Simulation summary

When WAl5 in R32 (-2% biaxial strain in the (10-10) plane) is calculated with EAM (force field), the V/N is 16.8 Å^3/atom.

We ran r²SCAN on NpCuPO in P4/nmm (+2.4% uniaxial strain along [001]) and found that its density of states N(E) averaged over approximately EF ± 0.2 eV is 0.468 states/eV per atom, its spin polarization near EF is 89.68 % and its largest local magnetic moment (spin contribution) is 3.176 Bohr magnetons.

When Ba2CrNbO6 in Fm-3m is calculated with TASK (remark: not the ground state), the largest local magnetic moment (spin contribution) is 2.954 Bohr magnetons.

When Sr3Zn in P4/mmm (+1% biaxial strain in the (001) plane) is calculated with AM05, the density of states N(E) averaged over approximately EF ± 0.2 eV is 0.981 states/eV per atom and the ⟨vF⟩ is 3.321 10⁵ m/s.

We ran HSE on Mn3B7O13Br in F-43c (spins up-up-down) and found that its largest local magnetic moment (spin contribution) is 4.196 Bohr magnetons and its E − E(FM start) is -0.339 meV per Mn atom.

We ran r2SCAN+rVV10 on Hf2NbSe3Te3 in P3m1 (-1% biaxial strain in the (0001) plane) and found that its V/N is 26.3 Å^3/atom.

When CaMg2S3 in C2/m is calculated with GGA-PBEsol (remark: doubtful), the electron effective mass m* is 0.44 m0.

When HfNbS3Te in P3m1 (-1.5% uniaxial strain along [1-100]) is calculated with HSE, the density of states N(E) averaged over approximately EF ± 0.2 eV is 0.360 states/eV per atom.

When Ru5Pt4Mn in P4/mmm is calculated with HSE (remark: not the ground state; doubtful), the V/N is 13.6 Å^3/atom.

We ran r2SCAN+rVV10 on GeBi2Se2Te2 in R-3m (at 4 GPa) and found that its V/N is 26.1 Å^3/atom.

We ran GGA-PBEsol on Zn4S2SeTe in C2 (remark: doubtful: it relaxed to a cell whose proportions differ from the given one's by over 8%) and found that its total-energy difference E − E(ordered I-42m) is -11.49 meV atom⁻¹.

We ran r2SCAN+D3(BJ) on β-O in R-3m (-2% biaxial strain in the (0001) plane) and found that its largest local magnetic moment (spin contribution) is 0.660 Bohr magnetons, its energy difference ΔE with respect to the unstrained lattice is 0.446 meV atom⁻¹ and its ⟨σ∥⟩ (tension positive) is -0.211 GPa.

When C14H8Se2 in P21/c (+2% biaxial strain in the (100) plane) is calculated with TASK (remark: doubtful), the hole effective mass mh* harmonically averaged over directions is 3.187 m0.

We ran HSE on Mn2SiGe in P21 (remark: doubtful: it includes the strain energy of another functional's geometry) and found that its E_form is 0.23 eV/atom.

When C2CuN2Se2 in C2/m is calculated with optB88-vdW, the net magnetic moment μ is 0.00 μB per atom.

We ran r²SCAN on Y2MnRu2 in Immm and found that its bulk modulus K is 102 GPa.

We ran PET-OMAD-S (machine-learned potential) on HfSn2PtS8 in C2/m and found that its E_form is -0.68 eV/atom.

We ran AM05 on Ru6Cd5P in Immm (at 20 GPa) and found that its net magnetic moment μ is 0.00 μB per atom.

When U4Te3O4 in I4/mmm is calculated with PBEsol+SOC, the net magnetic moment μ is 0.75 μB per atom.

We ran r²SCAN on Ag2Ge4O9 in Pca21 and found that its calculated minimum direct band gap is 1.187 eV.

When Hf4CN2 in P1 (P1 order with 25% unlike pairs) is calculated with optPBE-vdW, the density of states N(E) averaged over approximately EF ± 0.4 eV is 0.298 states/eV per atom.

We ran PET-OMat-S (machine-learned potential) on Zr2PbP in P63/mmc and found that its shear modulus (VRH average) is 30.21 GPa, its Young's modulus (Voigt–Reuss–Hill average) is 81.78 GPa, its C11 is 115.8 GPa, its C12 is 80.91 GPa, its C13 is 83.24 GPa and its C33 is 112.0 GPa.

We ran HSE on LiGe2P3 in Imm2 and found that its min. optical phonon freq. at Γ (imag. as negative) is 93.52 cm^-1.

When Ga4B3N7 in R3m is calculated with GGA-PBEsol, the hole effective mass mh* harmonically averaged over directions is 0.572 m0.

When RbIn2TiCl6 in R3 (+0.75% biaxial strain in the (0001) plane) is calculated with r²SCAN, the net magnetic moment μ is 0.10 μB per atom.

We ran r²SCAN on La2FeCoO6 in R-3 and found that its V/N is 11.5 Å^3/atom.

When YNiCuZn in R3m (-1% uniaxial strain along [11-20]) is calculated with r²SCAN, the unit cell dimension a is 4.163 Å, the lattice parameter c is 13.56 Å, the crystallographic density Dx is 6.819 g/cm^3, the average distance from each atom to its closest neighbor is 2.514 Å, the distance from nickel to the closest atom in its first coordination shell is 2.419 Å and the first-shell Ni bond distance (max.) is 2.995 Å.

When Pd3InSn2 in P6/mmm (P6/mmm order with 30% unlike pairs) is calculated with revTPSS, the density of states N(E) averaged over approximately EF ± 0.4 eV is 0.465 states/eV per atom.

We ran vdW-DF3-opt2 on CuRu4Ni3 in P2/m and found that its V/N is 12.4 Å^3/atom.

We ran r²SCAN on SrAuTeF in P4/nmm and found that its hole effective mass mh* harmonically averaged over directions is 0.447 m0.

When Pb4BiSbBr2 in P2/m is calculated with PET-OMat-S (machine-learned potential), the V/N is 35.3 Å^3/atom.

We ran PET-OMat-S (machine-learned potential) on Ti4MoAl3 in P4/mmm and found that its V/N is 16.2 Å^3/atom.